r²SCAN gives InGa3AsSb3 (space group Cm) a density of states within about 0.2 eV of the Fermi energy of 0.378 states/eV per atom.

SevenNet-l3i5 (machine-learned potential) predicts that SrRh2B2N (space group I4/mmm, no. 139) (at 2.5 GPa) (remark: without LO-TO splitting) has a highest-frequency Γ mode without LO–TO splitting of 1102 cm^-1.

r²SCAN gives γ-Mg2GeO4 an enthalpy of formation of -2.57 eV/atom.

HSE06 gives HfAgGe (space group P-6m2) a density of states within about 0.2 eV of the Fermi energy of 0.349 states/eV per atom.

r²SCAN gives RbYTe2 (space group P-3m1, no. 164) a conduction-band effective mass of 0.57 m₀.

HSE06 gives Rh5Cu (space group P4/mmm, no. 123) a density of states within about 0.2 eV of the Fermi energy of 0.872 states/eV per atom.

r²SCAN gives Ru2Co3Ag (space group P4/mmm, no. 123) a lowest zone-centre optic mode frequency (negative when imaginary) of 82.53 cm^-1.

PBEsol gives BeSiBi2 (space group I-42d) an elastic stiffness coefficient c44 of 40.12 GPa, a maximum zone-centre phonon frequency ω_max of the modelled cell of 465.8 cm^-1, a Poisson's ratio (Hill) of 0.243, an isotropic aggregate VP of 3.651 km s⁻¹, a transverse elastic wave velocity in the polycrystal of 2.128 km s⁻¹ and a Debye characteristic temperature from elastic data of 234.9 K.

vdW-DF-cx gives CsNaH2I4 (space group I422) a conduction-band effective mass of 0.35 m₀.

PBEsol predicts that Cd2HgZnS4 (space group P-4m2) has an elastic stiffness coefficient c13 of 57.88 GPa, an elastic stiffness coefficient c33 of 81.78 GPa, an elastic stiffness coefficient c44 of 28.48 GPa, a Poisson's ratio (Hill) of 0.362, an isotropic aggregate VP of 4.085 km s⁻¹ and a transverse elastic wave velocity in the polycrystal of 1.902 km s⁻¹.

r²SCAN predicts that Mo5RhAl2 (space group P-4m2, no. 115) has an intrinsic resistivity at 300 K of 39.5 μΩ-cm.

r²SCAN predicts that Ta5Pt3 (space group Cmmm, no. 65) has a mean atomic volume of 16.7 Å3/atom.

optB88-vdW gives YCuBC (space group P4/nmm, no. 129) a density of states within about 0.2 eV of the Fermi energy of 0.263 states/eV per atom.

HSE06 gives GeSi2C3 (space group P3m1, no. 156) a computed band gap Eg of 2.43 eV.

r²SCAN gives Cd4ZnSTe4 (space group Cm, no. 8) a conduction-band effective mass of 0.10 m₀.

r²SCAN+rVV10 gives Cd3GeI8 (space group R-3m) a lowest zone-centre optic mode frequency (negative when imaginary) of 38.22 cm^-1.

r²SCAN predicts that In2Al5Sb4As3 (space group R3m, no. 160) (at 3 GPa) has a computed minimum vertical band gap of 0.935 eV.

PBEsol gives Cu2O (space group Pn-3m, no. 224) (+0.75% uniaxial strain along [111]) (remark: without LO-TO splitting) a highest-frequency Γ mode without LO–TO splitting of 654 cm^-1. In experiments on unstrained Cu2O (Pn-3m), the highest zone-centre phonon is 79 meV (Γ4- (Γ15-) mode).

PBEsol gives Mg4RhNi (space group P4/mmm, no. 123) a lowest zone-centre optic mode frequency (negative when imaginary) of 71.53 cm^-1, an ab-plane electron-phonon resistivity at 300 K of 7.954 μΩ-cm, a phonon-limited electrical resistivity ρc at 300 K of 6.504 μΩ-cm, an electron-phonon coupling parameter of 0.178 and an electron mean free path at 300 K of 18.45 nm.

r²SCAN+SOC gives Li2RaGeSe4 (space group I-42m, no. 121) an enthalpy of formation of -1.31 eV/atom.

PBEsol gives GePb8C (space group R3m) (remark: without LO-TO splitting) a highest-frequency Γ mode without LO–TO splitting of 430 cm^-1.

LDA gives SnGe2Si5 (space group Pmm2, no. 25) (-1.2% biaxial strain in the (100) plane) a strain energy of 3.461 meV/atom and an average in-plane normal stress (+ tensile, − compressive) of -2.024 GPa.

r²SCAN gives AgInTe2 (space group I-42m, no. 121) (+0.5% biaxial strain in the (110) plane) a static dielectric constant of 11.1. When unstrained AgInTe2 (I-42d) is measured, the static permittivity is 16.1 (298 K).

r²SCAN predicts that LaMo2Si2C (space group P4/mmm) (+1.6% uniaxial strain along [110]) has a mean transverse strain ε_trans of -0.441 %.